DFT results

HSE06 gives lead-site lithium (Li_Pb) in UPbO₄ (space group #57) (1 in 4) a theoretical widest gap near the Fermi level of 2.883 eV and a theoretical gap between filled and empty levels of 0.000 eV.

HSE06 predicts that S substituting for O (site 4 of 8) in Ca3LaTi4O12 (space group Pm) (1 in 24) has a density of states within about 0.4 eV of the Fermi level of 0.149 states/eV per atom.

PBEsol gives W6Mo (space group Fmmm) a formation energy of 0.00 eV/atom.

PBEsol+DMFT gives Co₂ZnAl₃ (space group #123) a largest lasting moment of a d shell in the paramagnet of 0.230 μB, a largest instantaneous moment of a d shell of 1.320 μB and a mass enhancement of the quasiparticles of 1.451.

BEEF-vdW gives PtAg₃ (space group #12) a density of states within about 0.2 eV of the Fermi level of 0.338 states/eV per atom and a mean Fermi velocity of 8.549 10⁵ m/s.

r²SCAN gives a (010) slab of MgIn₃Sn₂ (space group #65) (21.4 Å film) a theoretical band gap of 0.00 eV.

PBEsol gives V5W4Ru (space group P4/mmm) a lowest optical phonon at the zone centre (negative if imaginary) of 51.60 cm⁻¹.

PBEsol+DMFT predicts that neutral vanadium on the aluminum site in V₂AlN (space group #166) (28-atom cell) has a largest lasting moment of a d shell in the paramagnet of 0.370 μB and a largest instantaneous moment of a d shell of 1.887 μB.

TM gives Sr substituting for K (site 1 of 2) in KTe (space group P-62m) (1 in 18) a theoretical gap between filled and empty levels of 0.000 eV.

SevenNet-l3i5 (machine-learned potential) gives silicon-site indium (In_Si) in beta-K2SO4-type Ba₂SiO₄ (1 in 4) a substitution energy of 7.79 eV.

HISS predicts that a neutral copper monovacancy (V_Cu) in TiNi₅Cu₂ (space group #139) (32-atom cell) has a density of states within about 0.4 eV of the Fermi level of 0.343 states/eV per atom.

AM05 gives hafnium-site yttrium (Y_Hf) (12-fold site) in Hf₅Te₄ (space group #87) (10% Y) a density of states within about 0.4 eV of the Fermi level of 0.630 states/eV per atom.